DFT results

HfS2 (Fd-3m), Cl on S's site
functional: r²SCAN with HSE06 band edges
remark: Its formation energy is below zero at every Fermi level, so either the crystal takes up this defect in bulk, or a competing phase that would limit it isn't listed
ε(+/0) − E_v: 1.43 eV
E_c − ε(+/0): 0.00 eV

potassium beryllium phosphate (KBePO4) (No. 33), C_O, site at 0.01 0.59 0.01, multiplicity 4, Wyckoff letter a
functional: HSE
ε(2+/+) − E_v: 1.69 eV
E_c − ε(2+/+): 5.52 eV
ε(+/0) − E_v: 3.96 eV
E_c − ε(+/0): 3.24 eV
ε(0/-) − E_v: 4.51 eV
E_c − ε(0/-): 2.70 eV

KVO3 (Pbcm), (100) surface, ending in K over O, from the bulk band edges
functional: r²SCAN
EA: 1.92 eV

GST124 (GeSb2Te4) (No. 160), Sb_i
functional: r²SCAN+rVV10 with HSE06 band edges
remark: further charges may be stable
ZPL (h⁺ capture at q = +2): 0.25 eV
Franck–Condon shift for hole capture at charge +2: 0.13 eV

fergusonite lanthanum niobate, W_Nb
functional: DD-RSH-CAM
ε(+/0) − E_v: 4.64 eV
E_c − ε(+/0): 1.94 eV
ε(0/-) − E_v: 6.46 eV
E_c − ε(0/-): 0.13 eV

Fe0.75Ti0.25Pt3 (No. 221), disordered solid solution
functional: r²SCAN
average iron–platinum nearest-neighbour (NN) separation: 2.75 Å
average titanium–platinum nearest-neighbour (NN) separation: 2.75 Å

cadmium sulfide (CdS) (No. 186), (11-20) surface, top layer CdS, then CdS
functional: r²SCAN+rVV10
surface energy σ: 0.56 J/m^2

mercury zinc selenide (HgZnSe2) (No. 122), V_Se, at the allowed chemical potentials that minimize its formation energy
functional: r²SCAN+rVV10 with HSE06 band edges
defect formation energy of the +2 charge state for E_F at the valence band edge: 0.47 eV
defect formation energy of the 0 charge state for E_F at the valence band edge: 1.46 eV
defect formation energy of the -1 charge state for E_F at the valence band edge: 2.99 eV
defect formation energy of the -2 charge state for E_F at the valence band edge: 4.13 eV